First-principles data

MgZn5S6 in P3m1, on the lattice of CdZn5S6 | MS2 | calculated energy band gap: 2.60 eV
orthorhombic Ti2Cr2AgCuS8 in Imm2, orthorhombic, +3% strain applied along the [100] axis | HSE06 | calculated energy band gap: 0.60 eV